Simulation summary

formula, symmetry, system, theory, remark, result
amorphous InGaZnO4 of low density (5.24 g/cm³), -, "O atom (bonded to 2 Ga and 2 Zn; 2.83 Å from the defect) at an O vacancy holding two H (charge 0; as two H on metals; the missing O was bonded to 2 Ga and 1 Zn; nearest metals Zn at 1.7 Å, Ga at 2.0 Å, Ga at 2.7 Å, Zn at 2.8 Å and Zn at 3.5 Å)", DFT (r2SCAN), not checked against measurements; a learned potential made the glass; includes a lasting rearrangement of the glass; with the core hole its sign may differ, initial-state contribution to the O 1s binding energy shift from the average over O atoms in the defect-free film 0.77 eV; initial-state oxygen 1s core-electron binding energy minus that of the same atom without the defect 0.03 eV
wurtzite AlN with Zn on 8.33% of the cation sites and Zr on 8.33% of the cation sites, -, "(0001) film at -1% biaxial strain, one quasi-random Al40Zn4Zr4N48 cell, single domain", DFT (r2SCAN), not checked against measurements, C11 372 GPa; C12 154 GPa; C13 116 GPa; C33 348 GPa; C44 100 GPa
gaseous Ta(O)H⁻, -, "doublet, anion of: hydridooxotantalum", PBE0-D3(BJ)//ωB97X-D3(BJ), -, electronic energy of the S = 3/2 state relative to the S = 1/2 state 0.24 eV
surface reaction SiF3N(CH3)2(a) → N(CH3)2(a) + SiF3(a) over Si-terminated PtSi(011) (axes b < a < c), -, -, rev-vdW-DF2, this method missed its lab check, "ETS − EIS, with the adsorbed reactant as initial state 0.30 eV; transition-state energy referenced to the vapor-phase reactant -0.51 eV"
aqueous cleavage of the Si-O bond of Si(OH)2-O in the ring Si(OH)2O(Si(OH)2O)3 (a cluster model of SiO2) by water, -, "model with 3 extra explicit waters, reacting associatively in pure water", ωB97M-V/C-PCM//B3LYP-D4, this method missed its lab check, "complexation free energy at 25 °C (reactant complex minus separated reactants) -8.2 kJ/mol; activation free energy from the separated reactants to the first transition state (Si–O bond formation) at 25 °C 42.5 kJ/mol; Gibbs energy change from the separated reactants to the first intermediate (adduct) at 25 °C 38.7 kJ/mol; Gibbs free energy change from the separated reactants to the second intermediate, an adduct, at 25 °C 76.8 kJ/mol; free energy of the H-transfer transition state TS3 relative to the isolated reactants at 25 °C 81.9 kJ/mol; free energy of adduct intermediate IM3 with respect to the isolated reactants at 25 °C 66.7 kJ/mol"
the gas-phase dissociation SbHBr2⁺ (rearranged) → SbHBr + Br⁺, -, -, ωB97M-V//ωB97X-D3(BJ), not checked against measurements, ΔE_diss(0 K) 5.34 eV
hydrogenated amorphous carbon (a-C:H) with 36% H (modelled as C96H54), -, "one NH3 molecule, at one cell's lowest site, centred 2.6 Å from the nearest atom of the undisturbed glass, closest contact H to H 2.43 Å", r2SCAN+rVV10, "not checked against measurements; the glass is a bond-switching model; for the intact gas, which may also react with the glass", "E_sol (vs. free gas, < 0 if bound) -0.58 eV; ZPE correction to E_sol 0.04 eV"
Zn/Zr co-doped rocksalt AlN with 16.7% Zn and 16.7% Zr on the cation sites, -, "zero external stress, random alloy modelled by one Al32Zn8Zr8N48 SQS", DFT (r2SCAN), the same calculation in r2SCAN+rVV10 missed its lab check, energy relative to the wurtzite phase 310.1 meV per formula unit
aqueous [Pb(NH3)3(H2O)2]²⁺ ion, -, "roughly square pyramidal, singlet", ωB97M-V/SMD//B3LYP-D4 with no outer waters, -, lowest Wiberg bond order from Pb to ammonia 0.35; highest Wiberg bond order from Pb to ammonia 0.40; lead–water Wiberg bond order (WBO) 0.14
tetragonal Hf2Si, I4/mcm, "random substitution of hafnium by silicon, 9% of Hf sites, equivalent to 6.2 per 100 total lattice sites", DFT-PBEsol, -, theoretical density 11.1 g/cm³; relative volume difference from the pristine crystal with the same number of sites (uncertain by 0.5 percentage points or more) -1.7 %
"H⁻ formation from gaseous SiHF2 by electron-induced ion-pair dissociation, leaving SiF2⁺", -, -, B2GP-PLYP-D3(BJ)//ωB97X-D3(BJ), not checked against measurements, thermodynamic energy threshold E_thr at 0 K 11.88 eV
Si(100)-(2×1):H with one H per dimer atom, -, "reaction SiH2I2 → SiH2I* + I* (opening one of the surface's Si-Si bonds), supercell area 1.18 nm², p_gas = 10 Pa", transition-state theory on ωB97M-V//r2SCAN+rVV10, r2SCAN+rVV10 missed its lab check on sticking probabilities; with estimated vibrations, "log10 of the surface reaction rate constant relative to the adsorbed state, k in s⁻¹, T = 250 °C -6.7"
amorphous InGaZnO_x (In/Ga/Zn molar ratio 3/1/1), -, "O atom (bonded to 3 In and 1 Ga; 2.93 Å from the defect) at an O vacancy (charge 0; the missing O was bonded to 2 In and 1 Ga; nearest metals Ga at 1.6 Å, In at 1.9 Å, In at 2.6 Å, In at 3.5 Å and In at 3.7 Å)", DFT (r2SCAN), such values missed their lab check; a learned potential made the glass; it may ionize in a larger cell, electric quadrupole coupling constant C_Q of the O-17 nucleus -2.36 MHz; quadrupolar asymmetry 0.06
Mn adatom on a free-standing 1H-MoTe2 monolayer with a V_Te2 column vacancy (top and bottom Te of the same column missing), -, -, RPBE on r2SCAN+rVV10 geometries, not checked against measurements; assumes that the spin changes freely; leaving the opening costs more, energy barrier for passing through the monolayer from its lowest-energy site 0.98 eV
precomplex for the vapor-phase conversion of MoCl5 and Si(NH2)(OSiH3)3 into Mo(NHSi(OSiH3)3)Cl4 and HCl, -, doublet; second reactant: a molecular model of an amino group on oxide; surface modeled: silicon oxynitride, r2SCAN-D4//ωB97X-D3(BJ), not checked against measurements, relative enthalpy at 298 K (vs. separated reactants) -95.4 kJ/mol
"process e⁻ + BF2(OH) → BF2 + OH⁻ (dissociative attachment, gas phase)", -, -, B2GP-PLYP-D3(BJ)//ωB97X-D3(BJ), not checked against measurements, thermodynamic energy threshold E_thr at 0 K 4.64 eV
vapor-phase conversion of Al(C2H5)3 and CH3 into Al(CH3CH)(C2H5)2 and CH4 by an abstraction mechanism, -, -, ωB97M-V//ωB97X-D3(BJ), this method missed its lab check on activation energies, enthalpy barrier at 298 K with respect to the free reactants on the doublet potential energy surface 36.1 kJ/mol
pseudomorphic aluminum on platinum (110), -, -, r2SCAN+rVV10, this method missed its lab check on wetting; the program warned about an electronic state; the slab's magnetism may be an artefact; includes a change of the substrate itself, "energy change per atom on transferring metal from its unstrained bulk to monolayer 1 (negative when it wets) -2.61 eV; formation energy per atom of monolayer 2 relative to the unstrained bulk metal 0.09 eV; formation energy of the first monolayer per unit area, from the bulk metal and the bare substrate -3.84 J/m²; Eb(1 ML) = (E_slab + N E_atom − EML/slab)/N 6.35 eV; ΔE_bury per atom (first ML beneath one substrate layer) 0.14 eV"
regular C-C bond with added 2 H near the interface of SiO2 on the polar faces of 4H-SiC (model 4), -, "4H-SiC(0001) Si-face/SiO2, interface no. 1, 1.1 Å on the semiconductor side", hybrid DFT (HSE06), one site in one model; the passivant doesn't stay bonded at the defect; the defect moves or rebonds away from this site, "total spin magnetisation in charge state +3 1 Bohr magnetons; highest Hirshfeld atomic spin density, on C, q = +3 0.56 Bohr magnetons"
theta-Al2O3, C2/m, "(H_i + F_O) complex, charge 0, at a 3-fold site of O, C1 symmetry, local vibrational mode: the 2nd highest of 3", HSE06 at r2SCAN's lattice, -, harmonic frequency 1682 1/cm
Al(CH2CHCH2)(CH3)* → Al(CH3)* + CH2CHCH2* on Al/Ni-terminated NiAl(110), -, -, RPBE//rev-vdW-DF2, no saddle was found on the path, "maximum energy along the proposed reaction path, relative to the adsorbed reactant 0.46 eV"
isolated Ca⁰–Pb⁰ atom pair, -, "lowest-lying state found, central collision (b = 0), energy in the centre-of-mass frame", scalar-relativistic ωB97M-V, not checked against measurements, internuclear separation at closest approach for E = 300 eV 0.895 Å; internuclear separation at closest approach for E = 1000 eV 0.646 Å; internuclear separation at closest approach for E = 3000 eV 0.4542 Å
hafnon (HfSiO4), -, "(H_i + Y_Hf) complex, charge 0, C1 symmetry, local vibrational mode: the 4th highest of 4, a bend or wag of H across its bond to O, in a phonon gap", DFT (r2SCAN), "its lab check passed, but had no case like this", "harmonic frequency 798 1/cm; ω_harm (¹⁶O→¹⁸O, one O at 0.99 Å from defect H) 784 1/cm"
gas-phase reaction WF(OH)5 → W(OH)5 + F, -, -, a collision-limit estimate on CCSD(T)//PBE0-D3(BJ), not checked against measurements, log10 of the upper-bound first-order rate constant (s⁻¹) in the high-pressure limit at 200 °C -30.0; log10 of the upper-bound first-order rate constant (s⁻¹) in the high-pressure limit at 300 °C -21.8; log10 of the upper-bound first-order rate constant (s⁻¹) in the high-pressure limit at 400 °C -16.0
amorphous HfO2 with 6.7 F per nm², -, "ligand transfer F* + Hacac → acac* + HF, which hands acac to a top Hf atom (originally bonded to 5 F and 1 O), 1.19 nm² cell", RPBE//r2SCAN+rVV10, "not checked against measurements; one patch of a glass that a learned potential made; the surface is metastable, as it has a lower form", "adsorption energy before reaction (negative if bound) -0.56 eV; energy of reaction from the isolated reactants to the adsorbed products, without desorption 0.06 eV; ΔE (separated reactants → separated products, most stable surface structure found) 0.15 eV"
gas-phase reaction RuHF⁻ → RuH⁻ + F, -, -, ωB97M-V//ωB97X-D3(BJ), not checked against measurements; spin-contaminated, ΔE_diss(0 K) 5.67 eV
Si at the coincidence interface of Mo(110) with Ti(0001), -, "substituting on the most compressed Mo site, one solute atom per 1.05 nm², matched at 15:14 surface cells, rotated by 0.4°, Ti strained by 1.4% and -0.6%", DFT (r2SCAN), "not checked against measurements; an idealized interface, with no sites tried inside the Ti; the partner has distorted", "ΔE_seg (bulk Mo substitutional reference, negative = exothermic segregation) 0.16 eV"
HexSH adsorbed on bare monoclinic WO3(001), -, "adsorbed as the whole molecule, 0.92 per square nanometre", r2SCAN+rVV10, -, minimum S-W distance between adsorbate S and surface W 2.82 Å; largest Δr(C–H) upon adsorption 0.010 Å; largest Δr(S–C) upon adsorption 0.010 Å
3C-SiC, F-43m, "point defect Be_C, neutral charge state, spin magnetic moment 2 μB", r2SCAN + T-matrix, not checked against measurements; leaves out scattering by the defect's spin or reorientation, resonant frequency of phonon–defect scattering 4.5 THz
cubic W, Im-3m, "under uniaxial tension along [210], all other stress components relaxed", DFT (r2SCAN), this method missed its lab check, "theoretical tensile strength, taken at the first true-stress peak 32.4 GPa; σ_ideal/E 0.075"
atomic Al adsorbed on Al-terminated Al3Ti(110), -, -, rev-vdW-DF2, -, shortest bond between an Al atom of the adsorbate and an Al atom of the surface 2.64 Å
gaseous Te(vinyl)2, -, name: divinyltellurium, PBE0-D3(BJ)//ωB97X-D3(BJ), not checked against measurements; the ion is at best metastable, EA_adiab -0.25 eV; VDE of the anion 1.15 eV